* trigonal ReMnSi (space group P-3m1, #164): r²SCAN largest atomic moment 3.03 μB, magnetisation 0.04 T, size of the spin polarisation at Fermi level 62 %, lead of parallel spins over the best other order -165 meV per magnetic atom
* PrMg2PdSn (space group I4/mmm): GGA-PBEsol (remark: 4f moments left out) magnetic moment 0.00 μB per atom
* rhombohedral AgPa(BO3)2 (space group R-3, #148): r²SCAN magnetic moment 0.00 μB per atom
* Cr5VS8 (space group F-43m): r²SCAN density 3.68 g/cm³, energy above competing phases 49 meV/atom, cohesive energy 4.30 eV/atom